Computed values

TiTaNbRh (space group P4mm), Au substituting for Rh, 12.5% Au by GGA-PBEsol => electronic DOS in a window of about ±0.4 eV centered on the Fermi energy 0.816 states/eV per atom
ZrAuCu4 (space group F-43m), Vac_Au^×, 24-atom cell by WC => electronic DOS in a window of about ±0.4 eV centered on the Fermi energy 0.487 states/eV per atom
YZr2N3 (space group P-3m1), (10-10) face, 14.2 Å film by GGA-PBEsol => work function Φ 3.95 eV
Hg3HfS2Cl6 (space group P2_1/c), I_Cl (site 2 of 3), 1 in 24 by DD-RSH-CAM => theoretical largest eigenvalue gap in the neighborhood of the Fermi level 4.473 eV, theoretical electronic gap between occupied and empty levels 4.473 eV